Calculated properties

r2SCAN+rVV10 gives Y2GeTe4 [R-3m] a formation energy of -1.13 eV per atom.